Calculated properties

DFT (PBE) predicts that CaCd$_2$ZnO$_4$ in P1, #1 has a conduction-band effective mass of 0.18 m_e. LAK gives LaY$_2$ScO$_6$ in P3m1, #156 a conduction-band effective mass of 1.29 m_e. PBE+D3(BJ) gives Ga4TeSe2S in P3m1 (+1% uniaxial strain along [11-20]) a conduction-band effective mass of 0.11 m_e. DFT (PBE) predicts that HfSnTe4 in I-4 ((001) in-plane biaxial strain of -2.4%) (remark: doubtful: the gap is so narrow that the bands may be inverted) has a conduction-band effective mass of 0.55 m_e. PW91 predicts that Mg$_2$ZrSiO$_6$ in Pmm2, #25 has a conduction-band effective mass of 0.41 m_e. rev-vdW-DF2 predicts that PbGe$_3$Se$_4$ in Pm, #6 (ε$_{biax}$ = +1.5% in the (001) plane) (remark: doubtful) has a conduction-band effective mass of 0.30 m_e. DFT (PBE) gives ordered CuGa$_{0.5}$Al$_{0.5}$O$_2$ in P$\bar{3}$m1, #164 a conduction-band effective mass of 0.53 m_e. rVV10 gives MoWTe4 in C2/m (-1.5% uniaxial strain along [010]) (remark: doubtful) a conduction-band effective mass of 0.50 m_e. DFT (PBE) gives Sc3AlO6 in R3 (remark: doubtful) a conduction-band effective mass of 2.62 m_e. r2SCAN meta-GGA gives KGeI$_3$ in R3m, #160 a conduction-band effective mass of 0.35 m_e. PBE+D3 predicts that an ultrathin sheet of ordered Cd$_{0.5}$Hg$_{0.5}$Br$_2$ has a conduction-band effective mass of 0.48 m_e. GFN1-xTB (tight binding) gives ordered Ge$_{0.25}$Si$_{0.75}$ in P3m1, #156 (at 2 GPa) a conduction-band effective mass of 0.30 m_e. DFT-LDA predicts that ZrTiO4 in P-4m2 (remark: doubtful) has a conduction-band effective mass of 0.94 m_e. rSCAN gives monoclinic SrC$_2$ (ε_[001] = -3%, uniaxial) a conduction-band effective mass of 0.51 m_e. DFT-LDA predicts that Os4GeSi3 in R3 (-3% biaxial strain in the (11-20) plane) (remark: doubtful: the gap is so narrow that the bands may be inverted) has a conduction-band effective mass of 0.76 m_e. DFT (PBEsol) gives ScInO3 in I4/mcm a conduction-band effective mass of 1.59 m_e.